* AlBeCuMgS₄ in P2₁/c: r2SCAN, averaged at 300 K, over all directions average effective mass of holes 2.91 m₀
* beta-OsP4 in P-1, (111) surface: the study of adsorption in HSE06+D4 (starting from r2SCAN's structures) HSE06+D4 adsorption energy of hydrogen -0.89 eV
* HfSe₂Si₆TiZr₂ in P4mm: r2SCAN density 5.83 g cm⁻³, energy relative to competing phases 187 meV atom⁻¹, E_coh 5.32 eV/atom, D(EF) 0.33 per eV per atom
* SrMg2N2 in P63/mmc: HSE06 theoretical E_gap 2.6 eV
* Li₂MgSbSe₄Tl in P6₃mc, (101̄0) surface: r2SCAN+rVV10 surface energy γ 0.5 J m⁻²
* Co₃Ge₅Pr₂ in Ibam: r2SCAN E_form -0.5 eV/atom
* Ca16Bi12Sc15TaS20 in R3m, (01-18) surface: r2SCAN ΔE_ads of undissociated H₂ at the r²SCAN level -0.42 eV
* B2 GaRh, neutral v_{Ga}: r2SCAN vacancy-induced Δμ_tot 0.00 μ_B